rSCAN predicts that Ag4LaY (F-43m) (remark: doubtful: it includes the strain energy of another functional's geometry) has a heat of formation of -0.17 eV/atom.

HSE06 predicts that PbO2 (I41/amd) (-1.5% biaxial strain in the (100) plane) has a theoretical direct band gap of 1.574 eV.